aqueous [GeCl5(H2O)]⁻, octahedral, singlet by ωB97M-V/SMD//B3LYP-D4 with 12 explicit outer waters -> total intrinsic atomic orbital charge on the outer waters 0.05 e
ring-opening step cyclo[C(CC)CCCHCHCH]* -> CCHCHCHC(C)CC* on the Mo(321) surface by rev-vdW-DF2 -> C-C distance in the transition state (breaking bond) 2.07 Å, magnitude of the transition state's imaginary frequency (rigid slab) 355 cm-1, net Bader charge on the adsorbate in the transition state -3.12 e, zero-point correction to the forward barrier -0.11 eV
anatase TiO₂:Sn (1 Sn_Ti per 8 f.u.), (101) film at -2% biaxial strain, space group Cm, the ideal anatase cell's axes by r2SCAN+rVV10 (remark: not checked against measurements; from finite fields, so perhaps 2-3% low) -> optical permittivity along a 5.54, optical permittivity along b 5.83, optical permittivity along c 5.27
zircon-type HfSiO₄, vacancy–hydrogen defect pair (V_{Hf}–Hᵢ), charge 0, spin 1/2, about C1 symmetry, nucleus: Hf with 8 O at 2.11 to 2.26 Å, 4.59 Å from the atom with the most spin by DD-PBE0 on HSE06 geometries (remark: this charge is never the stable one) -> net spin on the atom (in its Voronoi cell) -0.001 electrons
TiCpCl adsorbed on Si-terminated TiSi(210) (axes b < c < a) by rev-vdW-DF2 -> Ti-Cl bond length within the adsorbate 2.38 Å
oP10-CrB₄, r2SCAN structure, axes c < a < b by r2SCAN + Boltzmann transport with a constant mean free path (remark: this method missed its lab check; the bands' parts of the mean Hall coefficient nearly cancel, so unequal scattering could change even its sign; so anisotropic that a polycrystal's value can lie far from the mean) -> ordinary weak-field Hall coefficient at 295 K (negative if electron-like) (field along a) -0.072 ×10⁻¹⁰ m³/C, ordinary weak-field Hall coefficient at 295 K (negative if electron-like) (field along b) -25.5 ×10⁻¹⁰ m³/C, ordinary weak-field Hall coefficient at 295 K (negative if electron-like) (field along c) 7.71 ×10⁻¹⁰ m³/C, ordinary weak-field Hall coefficient at 295 K (negative if electron-like) (averaged over directions) -5.94 ×10⁻¹⁰ m³/C
fluorite-type PtGa₂ (space group Fm3̄m, cubic), r2SCAN structure by HSE06 + Boltzmann transport with a constant mean free path (remark: the same calculation in r2SCAN missed its lab check) -> ordinary weak-field Hall coefficient at 295 K (negative if electron-like) 0.533 ×10⁻¹⁰ m³/C
the reaction Ru(CH2CHCH2)2(cod)* + O* → Ru(CH2CHCH2)(CH2CCH2)(cod)* + OH* on Ru(0001), cod: 1,5-cyclooctadiene by harmonic transition-state theory on rev-vdW-DF2 (remark: this method missed its lab check on barriers) -> log10 of the forward rate constant in s⁻¹ (200 °C, per site at unit coverages) 0.4, log10 of the forward rate constant in s⁻¹ (300 °C, per site at unit coverages) 2.7, log10 of the forward rate constant in s⁻¹ (400 °C, per site at unit coverages) 4.2
gas-phase dissociation MoO2(NEt2)⁺ → MoO(NEt2) + O⁺ by ωB97M-V//ωB97X-D3(BJ) (remark: not checked against measurements) -> dissociation energy at 0 K 12.34 eV
unsaturated bond on Si coordinated by two Si atoms and one Ge atom close to where nitrided SiO₂ meets the (110) surface of Si₀.₇₅Ge₀.₂₅ strained to fit Si, 0.9 Å into the Si0.75Ge0.25 from interface 2, total charge 0, reaction: Si• + H2 → Si-H + H by LC-ωPBE + transition-state theory with a kT/h prefactor (remark: one path at one site in one model; the released atom ends up bonded, not free; the same calculation in HSE06 missed its lab check) -> log10 of the zero-point-corrected forward rate per second (at 125 °C) -2.9, log10 of the zero-point-corrected forward rate per second (at 400 °C) 3.8, log10 of the zero-point-corrected reverse rate per second (at 125 °C) 1.0, log10 of the zero-point-corrected reverse rate per second (at 400 °C) 6.1
4H-SiC (space group P63mc), B on Si's site next to interstitial H, 4H polytype, charge 0, on the Si site with 4 C at 1.89 to 1.90 Å, atom: C with 1 B at 1.65 Å and 3 Si at 1.90 to 1.92 Å, 1.6 Å from the defect by PBEsol ΔSCF on r2SCAN geometries (remark: such values missed their lab check) -> core-level C 1s binding-energy shift (relative to the same site in the perfect crystal) 0.15 eV, core-level C 1s binding-energy shift (relative to the mean over C's sites in the perfect crystal) 0.17 eV
the reaction SiHF3* → SiF3* + H* on Ir(211) by harmonic transition-state theory on rev-vdW-DF2 (remark: this method missed its lab check on barriers; it probably has a faster way to split; DFT didn't follow the whole path) -> log10 of the forward rate constant in s⁻¹ (200 °C) 5.0, log10 of the forward rate constant in s⁻¹ (300 °C) 6.2, log10 of the forward rate constant in s⁻¹ (400 °C) 7.0, log10 of the backward rate constant in s⁻¹ (300 °C, per site at unit coverages) -9.2, log10 of the reaction probability per collision from the gas (300 °C) -6.9
5-fold site on the ScF₃(100) surface, ligand transfer F* + HCl → Cl* + HF, which hands Cl to a top Sc atom (originally bonded to 5 F), 1.62 nm² cell by RPBE//r2SCAN+rVV10 (remark: not checked against measurements) -> reaction energy (from the separated reactants to the separated products) 0.32 eV, reaction energy (from the separated reactants to the adsorbed products, before desorption) 0.28 eV, desorption energy of the gaseous product 0.04 eV
gas-phase oxidative addition MoCp(CO)(NO) + SiH2Cl2 → MoH(SiHCl2)Cp(CO)(NO) by PBE0-D3(BJ)//ωB97X-D3(BJ) (ωB97X-V for some structures) (remark: the same calculation in ωB97M-V missed its lab check on transition metals' reaction enthalpies; the bond is only partly broken in the product) -> reaction enthalpy at 298 K -183.0 kJ/mol
aqueous hydrolysis of the Si-N bond of Si(NHSiH₃)₂(OH)-NHSiH₃ (Si3N4 cluster model) assisted by ethylenediamine (EDA), 3 further explicit waters, etchant at 1 mol/L, associative path by ωB97M-V/SMD//B3LYP-D4 (remark: this method missed its lab check; in ωB97M-V/SMD it lies below a neighboring minimum, so is no barrier from that side) -> Gibbs energy of the second transition state relative to the separated reactants (H transfer, 25 °C) 54.7 kJ/mol, Gibbs energy of the fourth transition state relative to the separated reactants (Si-N breaks, 25 °C) 26.1 kJ/mol
Sc adatom on (100)-oriented L12 Al₃Sc with a mixed Al/Sc outermost layer, ideal cut, lowest-energy termination by DFT (PBEsol) (remark: not checked against measurements; uses lower magnetic states in which it wasn't relaxed) -> effective formation energy (against the bulk, stoichiometric crystal at 300 °C) 2.62 eV
aqueous conversion of [CoCl4(OH)]²⁻ (trigonal bipyramidal, quintet) to [CoCl4(OH)(H2O)]²⁻ (octahedral, singlet), balanced by liquid water by PBE0-D3(BJ)/SMD//B3LYP-D4 with no outer waters (remark: not checked against measurements) -> standard Gibbs energy change at 25 °C 78.2 kJ/mol
a-InGaZnO₄, Zn atom (neighbours O at 1.90, 1.91 and 2.12 Å; H at 1.63 Å; nearest metal Ga at 3.00 Å; 1.63 Å from the defect) at an O vacancy holding two H (charge 0; as two H on metals; the missing O was bonded to 2 Ga and 1 Zn; nearest metals Ga at 1.7 Å, Ga at 1.9 Å, Zn at 2.0 Å, Zn at 3.8 Å and In at 3.9 Å) by r2SCAN ΔSCF (remark: not checked against measurements; a learned potential made the glass) -> core-level Zn 2p binding-energy shift (relative to its element's mean in the defect-free film) 0.42 eV
BN (space group F4̄3m, cubic), phosphorus substitutional on boron (P_{B}), charge +2 by HSE06 hybrid DFT -> on-site force constant of P (in any direction) 58.2 eV/Å²
surface Si vacancy on Si-terminated RuSi(210) (CsCl structure), ideal cut, lowest-energy termination by r2SCAN + transition-state theory with r2SCAN vibrations (remark: this method missed its lab check on pure metals' adatoms; this ideal face wouldn't be stable in equilibrium) -> log10 of the defect's own diffusion coefficient in cm²/s at 300 °C (across [001]) -20.1, log10 of the surface mass-transport diffusivity δD in cm³/s at 100 °C (across [001], stoichiometric crystal) -42.9, log10 of the surface mass-transport diffusivity δD in cm³/s at 300 °C (across [001], stoichiometric crystal) -31.1, log10 of the surface mass-transport diffusivity δD in cm³/s at 400 °C (across [001], stoichiometric crystal) -27.8
gas-phase reaction Al(C2H5)2(CH3O) → AlH(C2H5)(CH3O) + C2H4 by PBE0-D3(BJ) -> magnitude of the transition state's imaginary frequency 654 cm-1, C-H distance in the transition state (breaking bond) 1.736 Å, Al-C distance in the transition state (breaking bond) 2.139 Å, Al-H distance in the transition state (forming bond) 1.678 Å
amorphous SiO₂ with 4.1 OH/nm², bis(cyclopentadienyl)dimethylhafnium adsorbed on a full inhibitor layer of acetic acid (bound by AcOH + OH* → C2H3O2* + H2O; 3.4 per nm²), less one molecule per cell,, 1.45 nm² cell by transition-state theory on optB88-vdW//r2SCAN+rVV10 (remark: not checked against measurements; one patch of a glass that a learned potential made; the slab has a lower form; with estimated vibrations) -> Arrhenius activation energy of molecular desorption (250 °C) 0.91 eV, log10 of the rate constant of molecular desorption in s⁻¹ (150 °C) 7.0, log10 of the rate constant of molecular desorption in s⁻¹ (250 °C) 9.1, log10 of the rate constant of molecular desorption in s⁻¹ (350 °C) 10.4
gas-phase dissociative electron attachment e⁻ + SiPhCl3 → SiPhCl2⁻ + Cl by PBE0-D3(BJ)//ωB97X-D3(BJ) (remark: not checked against measurements) -> thermochemical threshold energy at 0 K 2.41 eV
polar Pca2₁ phase of Hf₀.₅Zr₀.₅O₂ with 6.25 cat.% Ge, (111) film at -1% biaxial strain, one quasi-random Hf15Zr15Ge2O64 cell by r2SCAN+rVV10 (remark: not checked against measurements) -> computed band gap (counting any defect levels) 4.42 eV